Computed values

| Crystal | Symmetry | Method | Remark | Result |
|---|---|---|---|---|
| Ta2WMo3 | Cmmm | r2SCAN meta-GGA | - | ρ × λ (worst axis) 8.96 ×10⁻¹⁶ Ω m² |
| orthorhombic AuPd3O6 | Cmmm | r2SCAN meta-GGA | - | real part of the relative permittivity at 633 nm 4.6; imaginary part of the dielectric function at 633 nm 13 |
| triclinic Rb2B2P2O9 | P-1 | r2SCAN meta-GGA | - | effective electron mass at 19° to the b* axis 0.47 mₑ; effective mass mn* for electrons 18° away from the c axis 0.54 mₑ; electron effective mass at 12° from the a axis 0.56 mₑ |
| rhombohedral BaCs2P2O6 | R-3m | HSE06 hybrid DFT | - | theoretical electronic band gap 6.04 eV |
| cubic GaIrCoZr | F-43m | r2SCAN meta-GGA | metallic, and in good metals electrons carry most of the heat | Pugh's ratio B/G 2.71; longitudinal wave velocity 4.98 km s⁻¹; shear-wave speed cs 2.47 km s⁻¹; average sound velocity 2.78 km s⁻¹; Debye characteristic temperature 334 K; κL,min 0.90 W/(m K) |
| La6Fe | Pnma | r2SCAN meta-GGA | - | mean atoms-in-molecules (AIM) basin volume for La 36.6 Å³; mean atoms-in-molecules (AIM) basin volume for Fe 26.6 Å³ |
| triclinic C14H6Ag2N2NiO10 | P-1 | r2SCAN+rVV10 | - | stiffness coefficient c44 16.4 GPa; stiffness coefficient c55 22.7 GPa; stiffness coefficient c66 13.0 GPa; stiffness coefficient c14 -1.7 GPa; stiffness coefficient c15 3.8 GPa; stiffness coefficient c16 -7.1 GPa |
| MnAmS3 | Pnma | r2SCAN meta-GGA | - | magnitude of ms(Mn) with SOC 3.65 μ_B; magnitude of ms(Am) with SOC 5.91 μ_B; magnitude of ms(S) with SOC 0.12 μ_B; net spin moment with SOC 9.84 μB per formula unit |
| hexagonal Zn3Cu2La | P6/mmm | r2SCAN meta-GGA | - | electric field gradient Vzz at La 3.40 ×10²¹ V/m²; η of the EFG at La 0.00; size of the La NMR quadrupolar coupling CQ 16.9 MHz; highest zero-field quadrupole resonance frequency of the La nuclei 3.63 MHz; electric field gradient Vzz at Cu -3.01 ×10²¹ V/m²; η of the EFG at Cu 0.00 |
| monoclinic AuPbAsO4 | P2/c | HSE06 hybrid DFT | - | theoretical electronic band gap 2.28 eV |
| monoclinic C7H5MnNO5 | P21/c | r2SCAN+rVV10 | - | stiffness coefficient c44 37.2 GPa; stiffness coefficient c55 12.3 GPa; stiffness coefficient c66 8.4 GPa; stiffness coefficient c15 -2.9 GPa; stiffness coefficient c25 6.4 GPa; stiffness coefficient c35 7.6 GPa |
| CeAgTeSe | R-3m | r2SCAN+rVV10 | - | dNN(Ag–Te) 2.87 angstrom; dNN(Ce–Se) 2.88 angstrom |
| orthorhombic Gd3BS6 | Cmc21 | r2SCAN meta-GGA | - | dNN(B–S) 1.95 angstrom; dNN(Gd–S) 2.67 angstrom |
| LaNpCl6 | P-6 | r2SCAN+rVV10 shifted to the HSE06 gap | - | refractive index in the long-wavelength limit 1.85; high-frequency dielectric constant 3.42; index of refraction at 589 nm 1.88; long-wavelength refractive-index anisotropy 0.035; optical anisotropy Δn (589 nm) 0.037; Abbe number (νd) 47 |
| triclinic C9H5ClN2O2 | P-1 | r2SCAN + spin-orbit coupling | - | valence-band spin splitting 0.00 meV; α (VB spin splitting) 0.00 eV Å; energy separation of the spin-split conduction bands 0.00 meV; spin-splitting coefficient α for conduction electrons 0.00 eV Å |
| tetragonal Ga2Hf2Mg | P4/mbm | r2SCAN meta-GGA | metallic, and in good metals electrons carry most of the heat | Pugh's ratio B/G 1.56; longitudinal wave velocity 4.73 km s⁻¹; shear-wave speed cs 2.78 km s⁻¹; average sound velocity 3.09 km s⁻¹; Debye characteristic temperature 346 K; κL,min 0.81 W/(m K) |
| orthorhombic Ti3CTe | Cmcm | r2SCAN meta-GGA | - | imaginary part of the dielectric constant due to interband transitions at 3 eV 12; imaginary part of the dielectric constant due to interband transitions at 5 eV 12 |
| Cs2HfW3O12 | C2 | r2SCAN meta-GGA | - | electric field gradient Vzz at Cs -1.90 ×10²¹ V/m²; η of the EFG at Cs 0.52; size of the Cs NMR quadrupolar coupling CQ 0.158 MHz; highest zero-field quadrupole resonance frequency of the Cs nuclei 0.033 MHz; electric field gradient Vzz at Hf -6.52 ×10²¹ V/m²; η of the EFG at Hf 0.11 |
| orthorhombic Al16Pt9Y2 | Immm | r2SCAN meta-GGA | - | ρ × λ (worst axis) 62.3 ×10⁻¹⁶ Ω m² |
| triclinic C18H22MgO14 | P-1 | r2SCAN+rVV10 | - | electron effective mass at 16° from the a axis 1.7 mₑ; effective electron mass at 17° to the b* axis 2.1 mₑ |
| Hg3SbI3 | Pm | r2SCAN+rVV10 shifted to the HSE06 gap | - | refractive index for 589 nm light polarised parallel to the b-axis 2.77; refractive index for 589 nm light polarised parallel to the a-axis 3.15; refractive index at 589 nm normal to the ab plane 3.30 |
| Ca4In3Sn | P4/mmm | r2SCAN meta-GGA | - | dNN(Ca–In) 3.31 angstrom; dNN(Ca–Sn) 3.31 angstrom |
| tetragonal Ir3Mo2Mg | P4/mmm | r2SCAN meta-GGA | - | CIE 1976 lightness 83; CIE a* -1; b* coordinate in CIELAB colour space 1; metric chroma C*ab 1 |
| tetragonal AuCuPdMn | I-4m2 | r2SCAN meta-GGA | - | G 56.1 GPa; modulus of elasticity 150 GPa; Poisson's ratio ν 0.34; crystal density 12 g/cc; bulk modulus 151 GPa; Ranganathan–Ostoja-Starzewski anisotropy index 0.72 |
| K8P2S | Immm | r2SCAN+rVV10 | - | electron effective mass along a 0.26 mₑ; electron effective mass along [001] 0.26 mₑ; effective mass of electrons along the crystallographic b axis 0.28 mₑ |
| orthorhombic Zn5AgPd6 | Immm | r2SCAN meta-GGA | - | mean net atomic charge of Pd from Bader analysis -0.41 e; mean net atomic charge of Ag from Bader analysis 0.00 e; mean net atomic charge of Zn from Bader analysis 0.49 e |
| Sc3Hf4 | P63/m | r2SCAN meta-GGA | - | absorption cross section per unit volume of a small sphere in water from 400 to 700 nm 14 μm²/μm³; absorption cross section per unit volume of a small sphere in water from 700 to 1350 nm 5.6 μm²/μm³ |
| orthorhombic Au5Ba6 | Immm | r2SCAN meta-GGA | - | ρ × λ (worst axis) 24.7 ×10⁻¹⁶ Ω m² |
| trigonal Ga2Zr8C3N3 | P-3m1 | r2SCAN meta-GGA | - | Zr 4d partial density of states at the Fermi level per eV per Zr atom 0.32; Ga 4s partial density of states at the Fermi level per eV per Ga atom 0.016; Ga 4p partial density of states at the Fermi level per eV per Ga atom 0.15; C 2p partial density of states at the Fermi level per eV per C atom 0.031; N 2p partial density of states at the Fermi level per eV per N atom 0.052 |
| triclinic C6H9ClN2 | P-1 | r2SCAN+rVV10 | - | Cl 3p electron count per atom (filled states) 5.1; DOS-weighted average of E − E_VBM over occupied Cl 3p states -2.66 eV |
| WAl5 | P6322 | r2SCAN meta-GGA | - | imaginary part of the dielectric constant due to interband transitions at 0.5 eV 15; imaginary part of the dielectric constant due to interband transitions at 0.75 eV 13; imaginary part of the dielectric constant due to interband transitions at 1 eV 19; imaginary part of the dielectric constant due to interband transitions at 1.25 eV 19; imaginary part of the dielectric constant due to interband transitions at 1.5 eV 26; imaginary part of the dielectric constant due to interband transitions at 2 eV 29 |
| monoclinic PdNi2Te3 | P21/m | r2SCAN+rVV10 | - | imaginary part of the dielectric constant due to interband transitions at 0.5 eV 77; imaginary part of the dielectric constant due to interband transitions at 0.75 eV 53; imaginary part of the dielectric constant due to interband transitions at 1 eV 36; imaginary part of the dielectric constant due to interband transitions at 1.25 eV 26; imaginary part of the dielectric constant due to interband transitions at 1.5 eV 21; imaginary part of the dielectric constant due to interband transitions at 2 eV 12 |